DFT results

[DFT-LDA] Zr2Nb2Fe4As3P (space group Pm) (remark: doubtful: it includes the strain energy of another functional's geometry): mixing enthalpy with respect to Pmn21 ZrNbFe₂P₂ and Pmn21 ZrNbFe₂As₂ = 3.925 meV/atom
[MS0] ordered ZrNbFe₂As₀.₅P₁.₅ (space group Pm, no. 6) (remark: doubtful: it includes the strain energy of another functional's geometry): mixing enthalpy with respect to Pmn21 ZrNbFe₂P₂ and Pmn21 ZrNbFe₂As₂ = 5.501 meV/atom